Relaxed structures from a DFT study of a vacancy of Y next to interstitial H in Y2O3 (Ia-3)

They can include metastable forms, forms that only their symmetry keeps from distorting, and reference structures, such as a clean host or a free molecule. Many lattices were held, and may come from another functional. Learned potentials proposed many of the starting structures, and made any amorphous part.

A supercell with the defect (1 H, 48 O and 31 Y atoms, charge -2), relaxed in r2SCAN:
80
Lattice="0 10.6089 0 0 0 -10.6089 -10.6089 0 0" pbc="T T T"
Y -10.589 0.028 -10.583
Y -2.633 2.31 -10.591
Y -5.335 5.295 -10.585
Y -7.974 3.06 -10.518
Y -10.58 5.285 -10.54
O -9.288 6.837 -9.794
O -6.81 1.365 -9.561
O -3.779 3.932 -9.557
O -1.49 9.228 -9.581
O -9.746 3.61 -9.379
O -1.083 1.457 -9.207
O -4.27 6.815 -9.231
O -6.328 9.116 -9.24
O -3.943 1.037 -9.123
O -6.596 4.222 -9.15
O -1.418 6.342 -9.096
O -9.211 9.601 -9.11
Y -5.325 2.671 -8.301
Y -10.561 7.905 -8.319
Y -2.293 0.005 -7.964
Y -3.013 5.307 -7.954
Y -7.601 10.606 -7.957
Y -10.56 2.714 -7.591
Y -5.282 7.99 -7.636
H -7.085 5.7 -7.526
O -6.681 6.284 -6.859
O -9.215 1.004 -6.799
O -1.416 4.282 -6.801
O -3.945 9.572 -6.807
O -6.337 1.473 -6.672
O -4.267 3.807 -6.663
O -1.088 9.152 -6.696
O -9.713 7 -6.53
O -6.787 9.189 -6.354
O -1.491 1.385 -6.334
O -3.847 6.694 -6.34
O -9.289 3.78 -6.107
Y -10.583 5.326 -5.359
Y -7.981 2.306 -5.301
Y -2.624 2.997 -5.299
Y -5.28 5.269 -5.266
Y -8.027 7.604 -5.326
Y -2.637 8.303 -5.311
Y -10.604 10.6 -5.323
Y -5.309 10.606 -5.295
O -3.803 1.372 -4.257
O -6.779 3.917 -4.259
O -9.101 9.232 -4.254
O -1.526 6.696 -4.242
O -6.337 6.796 -3.971
O -9.576 1.465 -3.906
O -1.065 3.812 -3.91
O -4.247 9.117 -3.929
O -6.666 1.034 -3.792
O -3.932 4.255 -3.801
O -9.228 6.356 -3.78
O -1.372 9.567 -3.811
Y -5.308 2.647 -2.983
Y -0.004 7.947 -2.984
Y -7.612 5.3 -2.651
Y -8.309 0.013 -2.639
Y -2.982 0.002 -2.646
Y -2.296 5.305 -2.64
Y -10.593 2.674 -2.295
Y -5.302 7.95 -2.316
O -1.367 1.044 -1.49
O -9.218 4.279 -1.509
O -3.933 6.355 -1.503
O -6.666 9.572 -1.516
O -4.247 1.497 -1.377
O -6.338 3.822 -1.395
O -1.069 6.799 -1.386
O -9.578 9.154 -1.394
O -1.514 3.916 -1.06
O -6.79 6.694 -1.072
O -9.092 1.39 -1.04
O -3.807 9.235 -1.05
Y -5.312 0.012 -0.007
Y -2.637 7.606 -0.003
Y -7.982 8.299 -0.012

A supercell with the defect (1 H, 48 O and 31 Y atoms, charge -2), relaxed in HSE06:
80
Lattice="0 10.6089 0 0 0 -10.6089 -10.6089 0 0" pbc="T T T"
Y -10.592 0.023 -10.585
Y -2.632 2.305 -10.593
Y -5.331 5.29 -10.589
Y -7.976 3.058 -10.519
Y -10.578 5.284 -10.54
O -9.304 6.851 -9.807
O -6.808 1.362 -9.559
O -3.772 3.93 -9.555
O -1.489 9.225 -9.576
O -9.743 3.616 -9.376
O -1.084 1.45 -9.213
O -6.584 4.206 -9.172
O -4.266 6.812 -9.231
O -6.331 9.119 -9.238
O -3.941 1.037 -9.127
O -1.417 6.342 -9.098
O -9.211 9.599 -9.112
Y -5.322 2.669 -8.306
Y -10.561 7.904 -8.322
Y -2.288 0.005 -7.964
Y -3.012 5.306 -7.954
Y -7.602 10.606 -7.957
Y -10.56 2.714 -7.59
Y -5.275 7.997 -7.636
H -7.08 5.722 -7.51
O -9.214 1.006 -6.797
O -1.416 4.279 -6.799
O -6.668 6.302 -6.85
O -3.942 9.573 -6.804
O -6.341 1.472 -6.674
O -4.265 3.811 -6.663
O -1.088 9.158 -6.692
O -9.711 6.995 -6.532
O -6.783 9.191 -6.355
O -1.49 1.386 -6.336
O -3.842 6.696 -6.343
O -9.303 3.766 -6.097
Y -10.582 5.323 -5.36
Y -7.984 2.302 -5.299
Y -2.623 3 -5.3
Y -5.274 5.271 -5.261
Y -8.033 7.607 -5.322
Y -2.636 8.306 -5.309
Y -10.607 10.603 -5.322
Y -5.31 10.607 -5.296
O -3.807 1.372 -4.256
O -6.774 3.918 -4.259
O -9.107 9.233 -4.254
O -1.524 6.696 -4.241
O -6.34 6.792 -3.966
O -9.573 1.459 -3.903
O -1.069 3.813 -3.91
O -4.249 9.119 -3.929
O -6.668 1.035 -3.793
O -3.93 4.254 -3.804
O -9.228 6.36 -3.781
O -1.376 9.566 -3.811
Y -5.309 2.647 -2.987
Y -0.007 7.946 -2.986
Y -8.313 0.012 -2.639
Y -2.989 0.001 -2.646
Y -7.609 5.3 -2.65
Y -2.291 5.304 -2.64
Y -10.595 2.671 -2.293
Y -5.302 7.949 -2.311
O -1.371 1.043 -1.489
O -9.218 4.273 -1.509
O -3.929 6.357 -1.503
O -6.668 9.569 -1.514
O -4.25 1.493 -1.377
O -6.34 3.826 -1.402
O -1.073 6.798 -1.389
O -9.575 9.156 -1.398
O -1.512 3.914 -1.063
O -6.785 6.691 -1.069
O -3.811 9.233 -1.051
O -9.1 1.386 -1.043
Y -5.313 0.011 -0.006
Y -2.636 7.602 -0.003
Y -7.984 8.302 -0.013

A supercell with the defect (1 H, 48 O and 31 Y atoms, charge -2), relaxed in PBEsol:
80
Lattice="0 10.6089 0 0 0 -10.6089 -10.6089 0 0" pbc="T T T"
Y -10.593 0.026 -10.585
Y -2.634 2.302 -10.594
Y -5.33 5.29 -10.588
Y -7.975 3.058 -10.522
Y -10.581 5.281 -10.542
O -9.306 6.851 -9.808
O -6.803 1.365 -9.558
O -3.778 3.928 -9.555
O -1.485 9.225 -9.575
O -9.74 3.612 -9.378
O -1.087 1.452 -9.212
O -6.587 4.21 -9.162
O -4.267 6.807 -9.228
O -6.33 9.123 -9.236
O -3.94 1.036 -9.13
O -1.417 6.34 -9.104
O -9.21 9.6 -9.117
Y -5.319 2.667 -8.306
Y -10.563 7.906 -8.328
Y -2.287 0.005 -7.964
Y -3.016 5.307 -7.954
Y -7.597 10.607 -7.956
Y -10.561 2.713 -7.584
Y -5.274 7.997 -7.631
H -7.045 5.698 -7.535
O -9.213 1.006 -6.793
O -1.416 4.28 -6.796
O -6.665 6.297 -6.848
O -3.941 9.574 -6.798
O -6.342 1.47 -6.674
O -4.263 3.815 -6.664
O -1.092 9.159 -6.693
O -9.713 7 -6.53
O -6.78 9.19 -6.355
O -1.485 1.388 -6.337
O -3.84 6.697 -6.342
O -9.306 3.767 -6.094
Y -10.585 5.327 -5.358
Y -5.311 -0.001 -5.295
Y -7.985 2.298 -5.298
Y -2.624 3.003 -5.3
Y -5.272 5.274 -5.26
Y -8.031 7.604 -5.323
Y -2.636 8.311 -5.307
Y -10.607 10.601 -5.322
O -3.812 1.374 -4.256
O -6.772 3.917 -4.257
O -9.112 9.231 -4.253
O -1.52 6.7 -4.236
O -6.339 6.791 -3.965
O -9.575 1.458 -3.904
O -1.071 3.819 -3.91
O -4.248 9.124 -3.927
O -6.671 1.036 -3.796
O -3.928 4.252 -3.806
O -9.226 6.36 -3.786
O -1.377 9.566 -3.814
Y -5.31 2.647 -2.991
Y -0.007 7.946 -2.989
Y -8.317 0.011 -2.64
Y -2.993 0.002 -2.647
Y -7.605 5.301 -2.65
Y -2.29 5.305 -2.639
Y -10.596 2.673 -2.291
Y -5.303 7.95 -2.308
O -1.372 1.044 -1.486
O -9.216 4.273 -1.505
O -3.929 6.358 -1.497
O -6.671 9.57 -1.51
O -4.249 1.489 -1.379
O -6.339 3.829 -1.4
O -1.074 6.793 -1.388
O -9.577 9.157 -1.397
O -1.508 3.912 -1.065
O -6.783 6.694 -1.07
O -3.815 9.232 -1.051
O -9.104 1.388 -1.044
Y -5.313 0.01 -0.006
Y -2.637 7.599 -0.003
Y -7.985 8.308 -0.014

A supercell with the defect (1 H, 48 O and 31 Y atoms, charge -2), relaxed in RPBE:
80
Lattice="0 10.6089 0 0 0 -10.6089 -10.6089 0 0" pbc="T T T"
Y -10.591 0.029 -10.582
Y -2.635 2.311 -10.59
Y -5.342 5.298 -10.577
Y -7.974 3.065 -10.512
Y -10.573 5.288 -10.533
O -9.258 6.815 -9.766
O -6.818 1.367 -9.564
O -3.777 3.937 -9.561
O -1.496 9.232 -9.585
O -9.74 3.617 -9.373
O -1.08 1.467 -9.21
O -4.271 6.822 -9.232
O -6.327 9.111 -9.242
O -3.948 1.034 -9.114
O -6.611 4.242 -9.125
O -1.411 6.338 -9.09
O -9.215 9.602 -9.102
Y -5.329 2.676 -8.299
Y -10.556 7.901 -8.318
Y -2.294 0.005 -7.964
Y -3.011 5.307 -7.953
Y -7.602 10.607 -7.956
Y -10.554 2.719 -7.593
H -7.071 5.671 -7.562
Y -5.286 7.988 -7.636
O -6.692 6.268 -6.881
O -9.219 1.005 -6.807
O -1.41 4.284 -6.808
O -3.95 9.576 -6.814
O -6.337 1.483 -6.669
O -4.268 3.799 -6.66
O -1.085 9.144 -6.694
O -9.714 6.995 -6.534
O -6.795 9.19 -6.35
O -1.497 1.381 -6.328
O -3.84 6.69 -6.337
O -9.26 3.803 -6.134
Y -10.577 5.323 -5.365
Y -7.984 2.312 -5.304
Y -2.624 2.996 -5.299
Y -5.284 5.267 -5.269
Y -8.029 7.599 -5.332
Y -2.638 8.301 -5.311
Y -10.605 10.6 -5.324
Y -5.312 10.606 -5.294
O -3.801 1.369 -4.262
O -6.787 3.92 -4.258
O -9.095 9.234 -4.261
O -1.532 6.691 -4.247
O -6.332 6.803 -3.978
O -9.581 1.474 -3.91
O -1.059 3.805 -3.914
O -4.253 9.11 -3.932
O -6.667 1.03 -3.785
O -3.935 4.26 -3.796
O -9.229 6.35 -3.776
O -1.372 9.571 -3.804
Y -5.31 2.648 -2.982
Y -0.005 7.945 -2.986
Y -8.311 0.012 -2.639
Y -2.985 0.002 -2.646
Y -7.611 5.301 -2.65
Y -2.295 5.305 -2.638
Y -10.594 2.675 -2.292
Y -5.303 7.95 -2.317
O -1.366 1.039 -1.496
O -9.22 4.285 -1.514
O -3.935 6.35 -1.507
O -6.666 9.576 -1.522
O -4.254 1.503 -1.373
O -6.334 3.817 -1.385
O -1.062 6.806 -1.382
O -9.583 9.142 -1.39
O -1.519 3.919 -1.053
O -6.797 6.692 -1.068
O -9.086 1.388 -1.034
O -3.804 9.237 -1.045
Y -5.314 0.013 -0.006
Y -2.637 7.607 -0.003
Y -7.984 8.295 -0.007
